Computed values

compound; symmetry; case; theory; remark; result
SnGe; P3m1, no. 156; -; AM05; -; lowest ω_opt(Γ) (< 0 if imaginary) 34.96 cm⁻¹
SrCaYAgSe4; P2/m, no. 10; under biaxial strain of -0.8% in the (001) plane; HSE06; -; calculated bandgap 1.76 eV
Ba2Cd3Ag; R-3m; -; rVV10; doubtful: it includes the strain energy of another functional's geometry; E_f -0.29 eV/atom
SmTlSe2; R-3m; -; SevenNet-l3i5 (machine-learned potential); -; E_f -1.39 eV/atom
CoCr2SnO6; R3, no. 146; -; MACE-MPA-0 (machine-learned potential); -; "G_VRH 73.50 GPa; Hill-averaged Young's modulus 193.5 GPa; elastic modulus C11 282.7 GPa; elastic modulus C12 139.9 GPa; elastic modulus C13 125.1 GPa; elastic modulus C33 242.8 GPa"
MgGa2SeS2Te; P1, no. 1; -; PET-OMat-S (machine-learned potential); -; bulk modulus B 34 GPa
HfCoCuSi2; I-4m2, no. 119; -; AM05; -; mean atomic volume 13.3 Å³ per atom
Ti3Co2Cu; P4/mmm; -; optPBE-vdW; -; calculated bandgap 0.00 eV